## ScFe4Al8 [I4/mmm]
r²SCAN results
average energy of a set of vacancies: 1.94 eV

## TaRh4Al5 [P4/mmm]
r²SCAN results
average energy of a set of vacancies: 1.13 eV

## Zr5Ge3 [P63/mcm]
r²SCAN results
average energy of a set of vacancies: 2.27 eV

## Ca3Cu2Zn3 [Cmcm]
r²SCAN results
average energy of a set of vacancies: 0.87 eV

## triclinic AlGe [P1̄, no. 2]
r²SCAN results
average energy of a set of vacancies: 1.74 eV

## Hf2NbMn3 [P63/mmc]
r²SCAN results
average energy of a set of vacancies: 2.75 eV

## tetragonal Hf₄Fe₃Cu [P4/mmm, no. 123]
r²SCAN results
average energy of a set of vacancies: 1.56 eV

## tetragonal RuBe₂Zn [P4/mmm, no. 123]
r²SCAN results
average energy of a set of vacancies: 0.96 eV

## Heusler Co₂MnGa [Fm3̄m, no. 225]
r²SCAN results
average energy of a set of vacancies: 1.02 eV

## tetragonal Mg₃CuAu₄ [P4/mmm, no. 123]
r²SCAN results
average energy of a set of vacancies: 0.79 eV

## orthorhombic Fe₂Ir [Cmcm, no. 63]
r²SCAN results
average energy of a set of vacancies: 1.84 eV

## orthorhombic Fe₃Co₃Sn₂ [Pmmm, no. 47]
r²SCAN results
average energy of a set of vacancies: 0.36 eV